compound & symmetry & system & theory & lowest ω_opt(Γ) (< 0 if imaginary) [cm^-1] \\
\hline
Li3Cd & #225 & lattice fixed to that of Li3Pt & PBEsol & 268.3 \\
LiBiCl4 & #12 & - & SevenNet-l3i5+D3(BJ) (machine-learned potential) & 61.34 \\